interstitially incorporated C close to where the SiO2 film meets the 4H-SiC(1-100) substrate, 0.6 Å deep in a-SiO2 from interface 2, 1 O + 1 Si bonded in charge state +2, 3 Si bonded in charge state -2; DFT-HSE06 (remark: one site in one model); net spin moment (charge state +2) 0.00 μB; length of the C atom's shortest bond, to O (charge state +2) 1.112 Å; intrinsic atomic orbital (IAO) charge of the C atom (charge state +2) 0.34 e
an O vacancy with added 2 H near the interface of amorphous SiO2 on amorphous InGaZnO4, 2.2 Å into the amorphous InGaZnO4 from interface 2; DFT-HSE06 (remark: one site in one model; the passivant doesn't stay bonded at the defect); net spin moment (charge state +3) 1 μB; largest Hirshfeld spin of one atom, on Ga (charge state +3) 0.36 μB
H-containing Si vacancy near the interface of Si3N4 on (001) Si, 1.2 Å deep in Si, measured from interface 1; DFT-HSE06 (remark: one site in one model); net spin moment (charge state -3) 0.00 μB; length of the H atom's shortest bond, to Si (charge state -3) 1.481 Å; intrinsic atomic orbital (IAO) charge of the H atom (charge state -3) -0.01 e
one H2 molecule on free-standing graphene with a trivacancy, dissociated and chemisorbed; rev-vdW-DF2 on r2SCAN+rVV10 geometries (remark: bonds of the sheet break open; one such state, which may not be the lowest); net spin moment 1.76 μB
an O vacancy with 2 N in place of 2 O beside it near the interface of amorphous HfO2 on amorphous In3GaZn2O8, 0.5 Å into the amorphous In3GaZn2O8 from interface 1; DFT-HSE06 (remark: one site in one model; involves a charge at which two N have bonded as N2 or its anion; the defect moves or rebonds away from this site); net spin moment (charge state +5) 1 μB; largest Hirshfeld spin of one atom, on N (charge state +5) 0.44 μB
Fe_i near the SiO2/Si(001) interface in model 2, interface 1, 1.5 Å deep in Si, 4 bonded O neighbours when charged +2, 6 bonded Si when charged -2; DFT-HSE06 (remark: one site in one model; its rebonding leaves an atom further out short of a bond; the defect moves or rebonds away from this site); net spin moment (charge state -2) 0.00 μB; length of the Fe atom's shortest bond, to Si (charge state -2) 2.077 Å; intrinsic atomic orbital (IAO) charge of the Fe atom (charge state -2) -0.13 e
O vacancy with 2 added H near the interface of Al2O3 on Ga-terminated GaAs(001), 0.1 Å into the amorphous Al2O3 from interface 1, the upper cation-terminated (001) face of GaAs against Al2O3; DFT-HSE06 (remark: one site in one model); net spin moment (charge state 0) 0.00 μB
Mo-site Bi in free-standing 2H-MoTe2 single layer; DFT-HSE06 (remark: the spin is unsure; may be a broken-symmetry spin state; such sites, shapes and spins missed their lab check); net spin moment (charge -1) 0.0 μB
Ga_Hf near the a-HfO2/a-InGa3Zn2O8 interface, 1.5 Å from interface 2 in a-HfO2, coordinated by 6 O; DFT-HSE06 (remark: one site in one model); net spin moment (charge state 0) 1 μB; length of the Ga atom's shortest bond, to O (charge state 0) 1.906 Å; intrinsic atomic orbital (IAO) charge of the Ga atom (charge state 0) 1.06 e; largest Hirshfeld spin of one atom, on O (charge state 0) 0.55 μB
an O dangling bond (backed by one Si) with added F near the interface of SiO2 on Si0.75Ge0.25(001) strained to Si, 5.4 Å into the amorphous SiO2 from interface 1; DFT-HSE06 (remark: one site in one model); net spin moment (charge state 0) 0.00 μB; length of the F atom's shortest bond, to O (charge state 0) 1.419 Å; intrinsic atomic orbital (IAO) charge of the F atom (charge state 0) -0.14 e
V_O–2F complex near the SiO2/GaN(1-100) interface, in the amorphous SiO2, 0.7 Å away from interface 1; DFT-HSE06 (remark: one site in one model); net spin moment (charge state 0) 0.00 μB
Si₂=N• dangling bond with added F near the polar-face Si3N4/Al0.25Ga0.75N interface, Al0.25Ga0.75N(000-1)/a-Si3N4, N face, interface 2, distance 4.6 Å into a-Si3N4; DFT-HSE06 (remark: one site in one model; the defect moves or rebonds away from this site); net spin moment (charge state +1) 1 μB; length of the F atom's shortest bond, to N (charge state +1) 1.441 Å; intrinsic atomic orbital (IAO) charge of the F atom (charge state +1) -0.24 e; largest Hirshfeld spin of one atom, on N (charge state +1) 0.65 μB
O-site C with added H close to the a-Al2O3/a-InGaZnO4 interface, in the amorphous InGaZnO4, 1.2 Å away from interface 1; DFT-HSE06 (remark: one site in one model; the passivant doesn't stay bonded at the defect; its depth differs with its charge); net spin moment (charge state +6) 1 μB; largest Hirshfeld spin of one atom, on C (charge state +6) 0.55 μB
an extra Ni atom in hydrogenated amorphous silicon, with 10% H, charge -1, mean over cells' lowest sites; DFT-r2SCAN (remark: a learned potential made the glass); net spin moment 1 μB
a Si vacancy near the interface of SiO2 on relaxed Si0.25Ge0.75(001), 0.2 Å into the amorphous SiO2 from interface 1, at a site bonded to 2 O + 2 Si; DFT-HSE06 (remark: one site in one model); net spin moment (charge state 0) 0.00 μB; shortest distance across the vacancy, O-Si (charge state 0) 1.67 Å
As_Ga near the HfO2/GaAs(110) interface, interface 2 (lower GaAs (110) vs HfO2), 7.1 Å into GaAs, site with 4 As bonds; DFT-HSE06 (remark: one site in one model); net spin moment (charge state -1) 1 μB; length of the As atom's shortest bond, to As (charge state -1) 2.503 Å; intrinsic atomic orbital (IAO) charge of the As atom (charge state -1) 0.03 e; largest Hirshfeld spin of one atom, on As (charge state -1) 0.29 μB
near-interface Si dangling bond (N3 backbonds) + SH, Si3N4 on polar GaN, GaN(000-1)/a-Si3N4, N face, interface 2, distance 1.0 Å into a-Si3N4; DFT-HSE06 (remark: one site in one model); net spin moment (charge state +1) 1 μB; largest Hirshfeld spin of one atom, on N (charge state +1) 0.48 μB
a regular Ge-Ge bond with added H near the interface of GeO2 on Ge(001), 1.1 Å into the Ge from interface 1; DFT-HSE06 (remark: one site in one model; the passivant doesn't stay bonded at the defect); net spin moment (charge state +1) 0.00 μB; length of the H atom's shortest bond, to O (charge state +1) 1.006 Å; intrinsic atomic orbital (IAO) charge of the H atom (charge state +1) 0.40 e
Ti_ad on free-standing 1L 2H-WS2 at ε_biax = −2%; DFT-HSE06 (remark: the same atoms are lower as another defect; such sites, shapes and spins missed their lab check); net spin moment (charge -1) 5 μB; distance from the Ti atom to its nearest neighbour, S (charge -1) 2.35 Å; height of the Ti atom above the sheet's outer atomic plane (charge -1) 1.50 Å; Bader charge of the Ti atom (charge -1) 0.94 e
an N vacancy with added H and F near the interface of Al2O3 on GaN(0001), 1.5 Å into the GaN from interface 1, the Ga face, (0001), of GaN against Al2O3; DFT-HSE06 (remark: one site in one model); net spin moment (charge state -2) 1 μB; largest Hirshfeld spin of one atom, on Ga (charge state -2) 0.17 μB
one Cl atom on free-standing monolayer h-BN with a Stone-Wales defect, the relaxed defect's two sides differ, and one is called the upper, at the transition state for passing through; HSE06-D3(BJ) on r2SCAN+rVV10 geometries (remark: bonds of the sheet break open; new bonds form within the sheet; the guest pulls one of the sheet's atoms from its place; the atom heals the defect); net spin moment 1 μB; calculated gap between the filled and empty levels at Γ (in a periodic sheet of 72 atoms) 3.34 eV
near-interface In vacancy at HfO2 on In-terminated InAs(001), 3.5 Å into the InAs from interface 2, the lower cation-terminated (001) face of InAs against HfO2, at a site bonded to 4 As; DFT-HSE06 (remark: one site in one model); net spin moment (charge state -2) 1 μB; shortest distance across the vacancy, As-As (charge state -2) 3.54 Å; largest Hirshfeld spin of one atom, on As (charge state -2) 0.73 μB
single Cl atom on suspended graphene containing a 21.8° pentagon-heptagon tilt grain boundary, permeation TS; r2SCAN+rVV10 (remark: bonds of the sheet break open); net spin moment 0.00 μB
extra H atom at an interstitial site near the amorphous HfO2/amorphous SiO2 interface, 4.0 Å inside a-HfO2 from interface 1, coordinated by 1 O (q = +2) or 3 Hf (q = -1); DFT-HSE06 (remark: one site in one model); net spin moment (charge state +2) 1 μB; length of the H atom's shortest bond, to O (charge state +2) 0.976 Å; intrinsic atomic orbital (IAO) charge of the H atom (charge state +2) 0.37 e; largest Hirshfeld spin of one atom, on O (charge state +2) 0.65 μB